With r²SCAN+rVV10, we obtain for one Ar atom in hydrogenated amorphous carbon (a-C:H) with 36% H (modelled as C96H54) (at one cell's lowest site, centred 2.64 Å from the nearest atom of the undisturbed glass, closest contact Ar to H 2.68 Å, at rest) (remark: the glass is a bond-switching model) a Bader charge on Ar of -0.02 e, a max. glass-atom displacement of 0.04 Å and a ΔE_strain of the amorphous host of 0.00 eV.

With r²SCAN+rVV10, we obtain for one Ar atom in Si4O5N2 glass (at one cell's bottleneck, in a ring of 7 Si, 3 N and 4 O atoms, centred 2.15 Å from the nearest atom of the undisturbed glass, closest contact Ar to O 2.57 Å, at the transition state) (remark: a learned potential made the glass) a Bader charge on Ar of -0.02 e, a max. glass-atom displacement of 0.44 Å and a ΔE_strain of the amorphous host of 0.48 eV.

With r²SCAN+rVV10, we obtain for one Ar atom in amorphous hydrogenated silicon with 10 at.% hydrogen content (simulated as H12Si108) (at one cell's lowest site, centred 2.31 Å from the nearest atom of the undisturbed glass, closest contact Ar to H 2.47 Å, at rest) (remark: a learned potential made the glass) a Bader charge on Ar of -0.04 e, a max. glass-atom displacement of 0.19 Å and a ΔE_strain of the amorphous host of 0.08 eV.

With r²SCAN+rVV10, we obtain for one Ar atom in Al3O3N glass (at one cell's lowest site, centred 2.14 Å from the nearest atom of the undisturbed glass, closest contact Ar to O 2.50 Å, at rest) (remark: a learned potential made the glass) a Bader charge on Ar of -0.06 e, a max. glass-atom displacement of 0.51 Å and a ΔE_strain of the amorphous host of 0.65 eV.

Calculations on one Ar atom in borosilicate glass with an atomic ratio B:Si = 4:15 (modeled as Si30B8O72) (at one cell's bottleneck, in a ring of 8 Si and 8 O atoms, centred 2.04 Å from the nearest atom of the undisturbed glass, closest contact Ar to O 2.73 Å, at the transition state) with r²SCAN+rVV10 (remark: the glass is a bond-switching model) yield a Bader charge on Ar of 0.00 e, a max. glass-atom displacement of 0.78 Å and a ΔE_strain of the amorphous host of 0.54 eV.

With r²SCAN+rVV10, we obtain for one Ar atom in amorphous silicon oxycarbide with 9% C and no H (modelled as Si42C10O64) (at one cell's lowest site, centred 3.33 Å from the nearest atom of the undisturbed glass, closest contact Ar to O 3.33 Å, at rest) (remark: the glass is a bond-switching model) a Bader charge on Ar of 0.00 e, a max. glass-atom displacement of 0.01 Å and a ΔE_strain of the amorphous host of 0.00 eV.

Calculations on one Ar atom in amorphous SiC:H dielectric whose H atomic fraction is 42% (represented by Si40C44H60) (at one cell's lowest site, centred 2.85 Å from the nearest atom of the undisturbed glass, closest contact Ar to H 2.86 Å, at rest) with r²SCAN+rVV10 (remark: the glass is a bond-switching model) yield a Bader charge on Ar of -0.01 e, a max. glass-atom displacement of 0.03 Å and a ΔE_strain of the amorphous host of 0.00 eV.

Calculations on one Ar atom in a-SiCN:H with 21 at.% H (modeled as Si46N32C26H28) (at one cell's lowest site, centred 2.35 Å from the nearest atom of the undisturbed glass, closest contact Ar to H 2.39 Å, at rest) with r²SCAN+rVV10 (remark: the glass is a bond-switching model) yield a Bader charge on Ar of -0.01 e, a max. glass-atom displacement of 0.06 Å and a ΔE_strain of the amorphous host of 0.01 eV.

With r²SCAN+rVV10, we obtain for one Ar atom in p-OSG (SiCOH) with 2 CH3 per 3 Si (cell composition Si27C18O45H54) (at one cell's lowest site, centred 2.91 Å from the nearest atom of the undisturbed glass, closest contact Ar to H 3.00 Å, at rest) (remark: the glass is a bond-switching model) a Bader charge on Ar of 0.00 e, a max. glass-atom displacement of 0.12 Å and a ΔE_strain of the amorphous host of 0.00 eV.

With r²SCAN+rVV10, we obtain for one Ar atom in Si36F8O68 model of FSG (SiOF) containing 7 atom % F (at one cell's bottleneck, in a ring of 8 Si and 8 O atoms, centred 2.44 Å from the nearest atom of the undisturbed glass, closest contact Ar to O 2.76 Å, at the transition state) (remark: the glass is a bond-switching model) a Bader charge on Ar of 0.00 e, a max. glass-atom displacement of 0.43 Å and a ΔE_strain of the amorphous host of 0.31 eV.

With r²SCAN+rVV10, we obtain for one Ar atom in GeS2 glass (at one cell's bottleneck, centred 2.17 Å from the nearest atom of the undisturbed glass, closest contact Ar to S 3.23 Å, at the transition state) (remark: a learned potential made the glass; the top is approximate, as no saddle converged) a Bader charge on Ar of -0.03 e, a max. glass-atom displacement of 1.41 Å and a ΔE_strain of the amorphous host of 0.51 eV.

With r²SCAN+rVV10, we obtain for one Ar atom in amorphous Si3N4 (at one cell's bottleneck, in a ring of 6 Si and 6 N atoms, centred 1.08 Å from the nearest atom of the undisturbed glass, closest contact Ar to Si 2.13 Å, at the transition state) (remark: a learned potential made the glass; bonds of the glass change) a Bader charge on Ar of -0.11 e, a max. glass-atom displacement of 1.62 Å, a ΔE_strain of the amorphous host of 4.58 eV and a deformation energy E_def remaining after guest removal of 0.96 eV.